Calculated properties

We ran DFT-PBEsol on the band of the O-H stretch of OH bonded to Hf and Si (one mode per cell) at the reacting site before the step O-Hf(OMe)3* + H2O → O-Hf(OH)(OMe)2* + MeOH (earlier: Hf(OMe)4 monomer binds at O-H and loses OMe as MeOH) on hydroxylated α-cristobalite SiO2(101) (single silanols, 4.9 OH/nm²) (slab model with a cell area of 1.6 nm²) (remark: not checked against measurements) and found that its IIR per cell (E ⊥ surface) is 36 km/mol.
We ran rev-vdW-DF2 on the band of the umbrella of CH3 bonded to N (2 modes per cell) at the reacting site after the step Si-H* + Mo(NtBu)2(NMe2)2 → Si-Mo(NtBu)2(NMe2)* + HNMe2 on H-terminated Si(100)-(2×1) (one H per dimer atom) (slab model with a cell area of 1.2 nm²) (remark: not checked against measurements; the product may have lower forms) and found that its IIR per cell (E ⊥ surface) is 0.8 km/mol.
We ran r2SCAN+rVV10 on the band of the symmetric N-H stretch of NH2 bonded to Hf (one mode per cell) at the reacting site before the step N-HfCl2(NH2)* + NH3 → N-HfCl(NH2)2* + HCl (earlier: HfCl4 binds at N-H and loses Cl as HCl, then NH3 replaces the grafted group's Cl with NH2, releasing HCl) on β-Si3N4(0001) (NH2: 6.0 nm⁻², NH: 6.0 nm⁻²) (slab model with a cell area of 1.5 nm²) (remark: not checked against measurements) and found that its IIR per cell (E ⊥ surface) is 0.0 km/mol.
We ran rev-vdW-DF2 on the band of the symmetric Ru-C stretch of CH bonded to two C and Ru (mixed with the skeletal bend at CH bonded to two C and Ru; one mode per cell) at the reacting site before the step C5H5* → C5H4* + H* (earlier: Cp is adsorbed alone) on Ru(0001) with no preadsorbed species (slab model with a cell area of 1.0 nm²) (remark: not checked against measurements) and found that its IIR per cell (E ⊥ surface) is 0.1 km/mol.